Calculated properties

| crystal | space group | system | functional | remark | result | experiment |
|---|---|---|---|---|---|---|
| corundum-type indium oxide | - | - | GLLB-SC | doubtful | reciprocal of the direction-averaged inverse hole effective mass 1.564 mₑ | - |
| 1T-HfTe2 | P-3m1 | - | rev-vdW-DF2 | - | atomic volume 29.8 Å^3/atom | - |
| CO$_2$ (carbon dioxide) | P4$_2$/mnm | at 1.5 GPa | rVV10 | - | lowest optical-branch frequency at the BZ center (negative for an imaginary mode) 122.2 1/cm | - |
| KWOsO$_6$ | P312 | - | r²SCAN | - | atomic volume 15.5 Å^3/atom | - |
| BaPbSnO$_4$ | Cmc2$_1$ | - | SevenNet-0 (machine-learned potential) | - | enthalpy of formation -1.85 eV per atom | - |
| Fe3Al | Fm-3m | - | PBEsol | - | unit-cell parameter a 5.686 Å; density 7.028 g cm⁻³; mean nearest-neighbor separation 2.462 Å | a = 5.78 Å (face-centred cubic), density = 6.72 g/cm³ (DO3, listed for Cr-containing Fe3Al (about 5% Cr, minor Mo, Nb, Zr, B)) |
| W3MoCu2Al10 | P4/mmm | -0.5% biaxial strain in the (001) plane | PBEsol | - | theoretical band-gap energy 0.00 eV | - |
| W2Sn2S5Se3 | P3m1 | - | optB88-vdW | - | N(E) within ~0.4 eV of E$_F$ 0.300 states/eV per atom | - |
| NaCd$_2$InS$_4$ | Fmm2 | - | HSE06 | - | power reflection coefficient at 589 nm 16.49 %; 589 nm refractive index 2.368; extinction coefficient at 589 nm 0.000; 193 nm refractive index 2.664; extinction coefficient at 193 nm 1.349 | - |
| Ga$_4$TeSe$_3$ | Cm | +1.6% uniaxial strain along [010] | r²SCAN+D3(BJ) | - | unit-cell parameter a 13.22 Å; cell parameter along the b axis 7.790 Å; c 9.199 Å; density 5.068 g cm⁻³; mean nearest-neighbor separation 2.468 Å; shortest Te–neighbor distance in the first coordination shell 2.624 Å | - |
| ZrAl$_2$N | Cmmm | - | HSE06 | - | theoretical band-gap energy 0.00 eV | - |
| Cs$_2$CdClI$_3$ | Immm | - | r²SCAN | - | theoretical minimum direct band gap 2.538 eV | - |
| Ca$_2$Rh$_2$Zn | Immm | - | HSE06 | - | N(E) within ~0.2 eV of E$_F$ 0.263 states/eV per atom | - |
| V$_2$MoFe | Fm-3m | - | HSE06 | - | enthalpy of formation 0.14 eV per atom | - |
| Y4Hf2As5P | Cm | -1.2% uniaxial strain along [010] | PBEsol | - | N(E) within ~0.4 eV of E$_F$ 0.283 states/eV per atom; strain energy 1.358 meV/atom; applied uniaxial stress (σ > 0 for tension) -1.634 GPa | - |
| WC-type vanadium carbide | - | - | HISS | - | theoretical band-gap energy 0.00 eV | VC (NaCl type, Fm-3m): band gap = 0 eV (a metal, no gap) |